First-principles data

Task: estimate the RPBE result for a single C atom adsorbed on Rh(110) (remark: the same calculation in r2SCAN+rVV10 missed its lab check on barriers).
Answer: surface migration energy by the hopping mechanism, easiest direction 0.855 eV and hopping barrier in the direction with the second-lowest diffusion barrier 0.855 eV

Q: What does r²SCAN give for a Ga atom (bonded to 5 O; 3.22 Å from the defect) at interstitial H (charge -1; as a hydroxyl; nearest metals Ga at 2.5 Å, Ga at 2.5 Å, Ga at 2.7 Å, Ga at 2.9 Å and Zn at 2.9 Å) in amorphous InGaZnO_x (In/Ga/Zn molar ratio 1/4/1) (remark: such values missed their lab check; a learned potential made the glass; metals trap two of the electrons, and in HSE06 such forms are almost never as stable as charge +1; includes a lasting rearrangement of the glass)?
A: The C_Q (e²qQ/h) of ⁷¹Ga is 10.7 MHz and the quadrupole asymmetry parameter η is 0.55.

Q: What does ωB97X-D3(BJ) give for the transition state of the gas-phase reaction Hf(CH3)2Cp2 + SiH(NH2)3 → HfH(CH3)2Cp + Si(NH2)3(cyclo[CHCHCHCHCH]) (singlet path; second reactant: a molecular model of a hydride on nitride; surface modeled: silicon nitride) (remark: another of the model's groups binds in the highest saddle, which may lie too low)?
A: The imaginary frequency magnitude is 76 1/cm, the length of the additional Hf-Si bond between the two reactants is 3.05 Å, the Mayer bond order for the additional inter-reactant Hf-Si bond is 0.27, the length of the additional Hf-N bond between the two reactants is 2.37 Å, the Mayer bond order for the additional inter-reactant Hf-N bond is 0.48 and the length of the additional C-Si bond between the two reactants is 2.61 Å.

Q: What does r²SCAN give for an O atom (bonded to 2 Ga and 1 Zn; 3.77 Å from the defect) at an O vacancy (charge 0; the missing O was bonded to 2 Ga and 1 Zn; nearest metals Ga at 1.5 Å, Ga at 1.6 Å, Zn at 2.4 Å, Zn at 3.1 Å and Ga at 3.2 Å) in amorphous gallium zinc oxide with an atomic Ga:Zn ratio of 2:1 (remark: not checked against measurements; a learned potential made the glass; with the core hole its sign may differ)?
A: The initial-state ΔBE(O 1s) vs. the O mean in the defect-free film is 0.53 eV and the initial-state O 1s core-level shift (CLS) from the same atom's binding energy in the pristine structure is 0.22 eV.

Q: What does r2SCAN+rVV10//rev-vdW-DF2 give for the reaction Hf(CH3O)(MeCp)2(CH3)* + H* → Hf(CH3O)(MeCp)2* + CH4* on Hf/N-terminated HfN(100) (remark: this method puts whole depositions too far uphill)?
A: The ΔE of reaction with adsorbates at infinite separation is 0.22 eV.

Q: What does r2SCAN + harmonic transition-state theory give for migration of the B interstitial in Nb4N3 (space group I4/mmm) (on the way B takes a site of N and pushes that atom out, in the fastest direction, within the (001) plane, under 1 bar each of B2H6 and H2, as if the solution stayed dilute and no compound formed) (remark: not checked against measurements; a lower path may have been missed; beyond the dilute limit, so only a formal value)?
A: The log10 permeability in atoms/(m·s) at 100 °C is -21.0, the log10 permeability in atoms/(m·s) at 400 °C is 0.8 and the log10 permeability in atoms/(m·s) at 800 °C is 11.0.

Q: What does harmonic transition-state theory on rev-vdW-DF2 give for the reaction Al(CH3CH(CH2)CH3)2(iPr-amd)* → Al(CH3CH(CH2)CH3)(iPr-amd)* + CH3CH(CH2)CH3* on Al-terminated NiAl(100) (iPr-amd: N,N'-diisopropylacetamidinate) (remark: this method missed its lab check on barriers)?
A: The log10(k_1/s⁻¹), forward step, T = 200 °C is 7.4, the log10(k_1/s⁻¹), forward step, T = 300 °C is 8.4, the log10(k_1/s⁻¹), forward step, T = 400 °C is 9.0, the log10 k_b (s⁻¹ per site, unit coverages) at 300 °C is -4.7 and the log₁₀ of the surface reaction probability per collision from the gas phase at 300 °C is 0.0.

Q: What does HSE06 give for HfO2:(Ba,Nb) in the polar Pca2₁ phase, on 6.25% and 12.5% of cation sites respectively (stress-free, one quasi-random Hf26Nb4Ba2O64 cell) (remark: not checked against measurements)?
A: The mean electronic dielectric constant is 4.59.

Q: What does r2SCAN-D4/SMD//B3LYP-D4 give for Si(OH)3–CH3 + F⁻(aq) (Si–C cleavage, low-k OSG cluster model) (2 further explicit waters, etchant at 1 mol/L, associative path) (remark: this method missed its lab check)?
A: The overall free-energy barrier ΔG‡ (25 °C, largest climb from the reactants or any earlier minimum) is 139.4 kJ/mol and the common logarithm of the transition-state theory (TST) rate per bond per second in 1 molar etchant at 25 °C is -11.6.

Task: estimate the r²SCAN result for substitutional Ta on the Si site at the interstitial-type Frank partial dislocation in Si (space group Fd-3m) (Burgers vector 1/3⟨111⟩, line along ⟨110⟩, fault plane (111), core structure: 5/7 ring, with every atom fourfold, one defect per 15.4 Å of line) (remark: this method missed its lab check).
Answer: defect–dislocation interaction energy, attraction counted as positive, Fermi energy 0.16 eV above the valence band edge 2.13 eV and defect–dislocation interaction energy, attraction counted as positive, Fermi energy 0.42 eV above the valence band edge 2.13 eV

Task: estimate the r2SCAN + T-matrix and Boltzmann transport result for Fe on Sn's site in rutile SnO2 (space group P42/mnm) (charge -1, 5 unpaired electrons, no free-carrier scattering, 1e20 defects/cm³, averaged over directions) (remark: this method missed its lab check on dopants that give free carriers; leaves out scattering by the defect's spin or reorientation).
Answer: phonon thermal conductivity at 300 K with the defect's mass mismatch but unchanged force constants 42.7 W/mK

Q: What does HSE06 give for P_{Si}–La_{Hf} in hafnon (HfSiO4) (charge +1, spin 1/2, about C2v symmetry, nucleus: O with 1 Si at 1.62 Å, 1 Hf at 2.15 Å and 1 La at 2.43 Å, with the most spin, mean of 2 alike)?
A: The p-orbital spin population in the atom's PAW sphere is 0.149 electrons.

Q: What does DD-RSH-CAM give for a Li_{Si} center in sinoite (Si2ON2)?
A: The r_min(Li–O), charge state q = +1 is 1.74 Å and the off-center displacement of Li (charge state +1) is 2.49 Å.

Task: estimate the r²SCAN result for oxygen vacancy near the a-La2O3/a-HfO2 interface (0.5 Å into the amorphous La2O3 from interface 1, at a site bonded to 1 Hf + 3 La) (remark: one site in one model; the same calculation in HSE06 missed its lab check).
Answer: effective Hubbard correlation energy U of the defect at charge 0 0.45 eV and effective Hubbard correlation energy U of the defect at charge -1 0.34 eV

Q: What does RPBE//rev-vdW-DF2 give for the reaction Ti(CH3)2Cp2(g) + SiCl4(g) → TiSi(s) + 6 C2H2(g) + 4 HCl(g) (remark: this method missed its lab check, putting depositions too far uphill)?
A: The electronic energy of reaction is 15.15 eV, the Gibbs reaction energy at 200 °C, all gases at 1 bar each is 8.28 eV, the Gibbs reaction energy at 300 °C, all gases at 1 bar each is 7.02 eV and the Gibbs reaction energy at 400 °C, all gases at 1 bar each is 5.77 eV.

Q: What does rev-vdW-DF2 give for the band of the antisymmetric N-H stretch of NH2 bonded to Hf and N (one mode per cell) at the reacting site after the step N-HfCl3* + N2H4 → N-HfCl2(NHNH2)* + HCl (earlier: HfCl4 binds at N-H and loses Cl as HCl) on β-Si3N4(0001) with 6.0 NH2/nm² and 6.0 NH/nm² (1.5 nm² cell) (remark: the product may have lower forms)?
A: The average interatomic distance in the bonds that stretch is 1.026 Å.